Simulation summary

F atom adsorption on the (110) surface of Mo (space group #229) (unreconstructed, with the step along [1-11], on the vicinal (5 4 -1) surface with terraces 11.5 Å wide, one F per 8.1 Å of step, with F at the step, bonded to 2 Mo of the step's edge) was studied in PBEsol (remark: not checked against measurements), where its ΔE vs. lowest-energy terrace site equals -0.66 eV.
Within RPBE, Cr on Al's site in B2 RuAl (space group Pm-3m) (remark: not checked against measurements) is found to have an isotropic elastic dipole (positive for lattice expansion) of -1.9 eV.
Within LAK on r²SCAN geometries, an In atom (bonded to 6 O at 2.15 to 2.31 Å) in amorphous InGaZnO4 generated with a cooling rate of 3 K/ps (defect-free, quenched sample 1) (remark: such values missed their lab check, which had only other elements; a learned potential made the glass; the sign means little, as η is near 1) is found to have a quadrupole coupling constant C_Q of ¹¹⁵In of -181 MHz.
Within rev-vdW-DF2, the CH3C adsorbate on Ru(10-11) is found to have a d(C_ads–Ru_surf), shortest of 2.12 Å, an internal C-C bond length of the adsorbate of 1.52 Å and an intramolecular C–H bond length of the adsorbed species of 1.10 Å.